amorphous InGaZnO4 (cooled at 3 K/ps), O atom (bonded to 3 Ga; 2.91 Å from the defect) at an O vacancy (charge +2; the missing O was bonded to 3 In; nearest metals In at 1.9 Å, In at 2.3 Å, In at 2.3 Å, Ga at 3.0 Å and Ga at 3.5 Å); LAK on r2SCAN geometries (remark: such values missed their lab check; a learned potential made the glass); ¹⁷O quadrupole coupling C_Q (eQV_zz/h): 4.77 MHz